First-principles data

According to r²SCAN+D3(BJ), the (001) surface of LaZrCu (space group Cmcm) (9.9 Å film) has a density of states within about 0.2 eV of the Fermi energy of 1.024 states/eV per atom.

According to vdW-DF, Ni₄Pt₅ (space group C2/m, monoclinic) has a density of states within about 0.2 eV of the Fermi energy of 1.563 states/eV per atom, a spin polarisation near the Fermi level of -47.86 % and a max. atomic spin moment ms of 0.718 μB.

According to DFT (PBEsol), PtRu₅(11-20) (space group P-6m2, hexagonal) (8.1 Å film) has a density of states within about 0.2 eV of the Fermi energy of 1.399 states/eV per atom.

According to DFT (PBEsol), Ag₂Au₃(110) (space group I4/mmm, tetragonal) (8.1 Å film) (remark: doubtful) has a density of states within about 0.2 eV of the Fermi energy of 0.289 states/eV per atom.

According to DFT (PBEsol), RhSnY₂(100) (space group P2₁/m, monoclinic) (5.8 Å film) has a density of states within about 0.2 eV of the Fermi energy of 0.873 states/eV per atom.

According to DFT (r2SCAN), Au₃La₂Pd₂ (space group C2/m, monoclinic) has a density of states within about 0.2 eV of the Fermi energy of 0.415 states/eV per atom.

According to DFT (PBEsol), CoCu₂(001) (space group P2/m, monoclinic) (12.3 Å film) has a density of states within about 0.2 eV of the Fermi energy of 1.014 states/eV per atom, a spin polarisation near the Fermi level of -65.12 % and a max. atomic spin moment ms of 1.622 μB.

According to DFT (r2SCAN), AgBaTe₃V(001) (space group P2₁/m, monoclinic) (9.5 Å film) has a density of states within about 0.2 eV of the Fermi energy of 0.433 states/eV per atom, a spin polarisation near the Fermi level of 99.62 % and a max. atomic spin moment ms of 2.309 μB.

According to DFT (r2SCAN), Au₃CaZn₃(0001) (space group P6₃/m, hexagonal) (10.5 Å film) (remark: doubtful) has a density of states within about 0.2 eV of the Fermi energy of 0.294 states/eV per atom.

At the hybrid DFT (HSE06) level, Ga₂Sc₃Zn₇(100) (space group C2/m, monoclinic) (4.2 Å film) (remark: doubtful) shows a density of states within about 0.2 eV of the Fermi energy of 0.438 states/eV per atom.

At the DFT (r2SCAN) level, Co₂Fe₅ (space group R-3m, rhombohedral) shows a density of states within about 0.2 eV of the Fermi energy of 0.300 states/eV per atom, a spin polarisation near the Fermi level of -24.15 % and a max. atomic spin moment ms of 2.840 μB.

According to DFT (PBEsol), ordered W₀.₅Mo₀.₅Si(110) (space group P4mm, tetragonal) (6.7 Å film) (remark: doubtful) has a density of states within about 0.2 eV of the Fermi energy of 0.596 states/eV per atom.